DFT results

| crystal | system | method | remark | result |
|---|---|---|---|---|
| electron-impact fragmentation of SiH3(OCH2CF3) gas into a rearranged SiH2(OCH2CF3)⁺ cation and the atomic anion H⁻ | - | r2SCAN-D4//ωB97X-D3(BJ) | not checked against measurements | thermochemical threshold energy at 0 K 9.59 eV |
| gas-phase reaction TaF4(NEt2) → TaF3(NEt2) + F | - | PBE0-D3(BJ) | - | Ta-F distance to the leaving ligand in the reactant 1.889 Å; total Wiberg-Mayer bond order to the leaving ligand 0.76; relaxed force constant of the bond that breaks 398 N/m; Bader charge on the leaving ligand in the reactant -0.69 e; electronic dissociation energy to unrelaxed fragments 669 kJ/mol |
| reaction Rh(acac)* + O* → Rh* + CH3C(O)2CHC(CH3)O* on Rh(211) | acac: acetylacetonate | rev-vdW-DF2 | - | Rh-O distance in the transition state (breaking bond) 3.25 Å; C-O distance in the transition state (forming bond) 1.87 Å; magnitude of the transition state's imaginary frequency (rigid slab) 199 cm-1; net Bader charge on the adsorbate in the transition state -1.14 e; zero-point correction to the forward barrier -0.02 eV |
| layered hexagonal (held flat) GaN with Mg on 4.17% of the cation sites and Nb on 2.08% of the cation sites | stress-free, one quasi-random Ga45Mg2NbN48 cell | GGA-PBEsol | not checked against measurements | lattice constant a 3.322 Å; lattice constant c 4.704 Å |